ωB97M-V/C-PCM//B3LYP-D4 predicts that aqueous Si-Ge scission with OH⁻ as the etching species (SiH2(GeH3)-GeH3 cluster for SiGe) (2 additional explicit water molecules, 1 M etchant, associative mechanism) (remark: this method missed its lab check) has a G(product complex) − G(separated reactants) at 25 °C of -66.4 kJ mol⁻¹.
DFT-PBEsol gives the band of the S-C stretch of CH2 bonded to C and S (one mode per cell) at the reacting site after the step EtSH → SEt* + H* (EtSH dissociates at a bond to H) on uncovered (0001) face of ruthenium (simulation cell of 1.0 nm²) (remark: not checked against measurements; the product may have lower forms) an out-of-plane IR intensity per cell of 1.8 km/mol.
r²SCAN+rVV10 gives the clean TaC(100) surface with an adsorbed Pd_6 cluster (most stable structure located, not reacted with the substrate) (remark: this method missed its lab check) an energy per atom to break the cluster up completely into isolated adatoms on the surface of 0.55 eV, a reaction energy for cluster(N) → cluster(N−1) + isolated adatom, all adsorbed of 0.72 eV, a cluster binding energy per atom with respect to atoms in vacuum (> 0 if bound) of 4.17 eV, a reaction energy for dissociation into adsorbed fragments of 4 and 2 atoms of 0.72 eV and a reaction energy for dissociation into adsorbed fragments of 3 and 3 atoms of 0.98 eV.
PBEsol on HSE06 geometries predicts that a nearest-neighbor Be(Ga)–Ca(Ga) pair in wurtzite gallium mononitride (charge -1, spin 1/2, about C1 symmetry, nucleus: N with 1 Be at 1.79 Å and 3 Ga at 1.94 to 1.95 Å, 2.65 Å from the atom with the most spin) has an isotropic part of the nitrogen-14 hyperfine tensor of 13.6 MHz, a ¹⁴N dipolar HFCC A_dip (A∥ = A_iso + 2A_dip) of 6.25 MHz, a ¹⁴N NQCC of -0.71 MHz and a Voronoi spin population of the atom of 0.124 electrons.
DFT-r2SCAN predicts that B diffusing interstitially in Nb4N3 (I4/mmm) (on the way B takes a site of N and pushes that atom out, at the highest saddle for diffusion within the (001) plane, B next to 6 Nb, host N displaced off the lattice sites) has an energy ħω of the lower of the two B modes transverse to the diffusion path (frozen lattice) of 62 meV and a higher vibrational energy ħω of B perpendicular to the migration path (host atoms fixed) of 119 meV.
HSE06 (relaxed in HSE06) gives an O vacancy holding one H in amorphous Al-Sn-Zn oxide (Al:Sn:Zn = 1:2:4) (mean over sites) (remark: a learned potential made the glass; not checked against measurements; leaves out levels buried in the valence band, so may be too shallow; some of its traps are shallow in r2SCAN, and may ionise in a larger cell) a position of the filled Kohn-Sham defect state relative to the CBM, q = -1 of -1.09 eV.
PBEsol on r²SCAN geometries gives vacancy-assisted vanadium migration in rhodium aluminide (Pm-3m) (on the Al sublattice, in a pair with one Al vacancy) (remark: the same calculation in r2SCAN missed its lab check) an extrinsic diffusion activation energy (fixed vacancy concentration) of 2.83 eV.
rev-vdW-DF2 gives an ordered monolayer of the carboxylic acid C13H26O2 (R-COOH → RCOO* + H*, R = dodecyl, H* on a surface anion) on bare GeO2(110) in the rutile structure (3-molecule cell, 4.2 molecules/nm²) (remark: sensitive to the slab's thickness; protons moved, so the layer isn't quite the equation's product) a tail gauche bond count of 0 per cell, a mean count of surface attachment bonds of 1.33 per molecule and an average O(molecule)–Ge(surface) bond distance of 2.02 Å.